Relaxed structures from a DFT study of the gas-phase ligand exchange WH3Br2 + AlH3 → WH4Br + AlH2Br

They can include metastable forms and fragments. Learned potentials proposed many of the starting structures.

A free molecule (1 Br, 4 H and 1 W atoms, doublet), relaxed in ωB97X-D3(BJ):
6
pbc="F F F"
W -0.171 0.006 -0.057
Br -1.781 1.413 0.972
H 0.106 0.364 -1.693
H 1.402 0.572 -0.184
H -0.544 -1.647 0.04
H 0.988 -0.708 0.921

The products' complex (1 Al, 2 Br, 6 H and 1 W atoms, doublet), relaxed in ωB97X-D3(BJ):
10
pbc="F F F"
W -0.188 0.12 -1.126
Br 1.969 0.989 2.435
Br -0.831 1.242 -3.147
H -0.676 -1.479 -1.049
H 1.233 -0.698 -1.498
H 0.741 -0.778 0.132
Al 0.111 0.09 1.5
H -0.088 1.296 0.176
H -0.979 -0.405 2.515
H -1.294 -0.377 0.063

The reactants' complex (1 Al, 2 Br, 6 H and 1 W atoms, doublet), relaxed in ωB97X-D3(BJ):
10
pbc="F F F"
W 1.054 0.376 0.126
Br 2.574 0.666 -1.703
Br 1.987 0.962 2.254
H -0.168 1.506 0.357
H 0.888 -1.248 -0.276
H -0.239 -0.459 1.05
Al -1.475 -0.528 -0.177
H -1.7 -2.025 -0.619
H -0.247 0.289 -1.108
H -2.673 0.462 0.095
